| Crystal | Space group | Case | Method | Remark | Result |
|---|---|---|---|---|---|
| CdZnSSe | P3m1 | +2% biaxial strain in the (0001) plane, other dimensions held | PBE | doubtful | average high-frequency dielectric constant 6.818 |
| GaAl$_2$P$_3$ | Imm2 | - | PET-MAD-S 1.6 (machine-learned potential) | - | average volume per atom 20 Å^3/atom |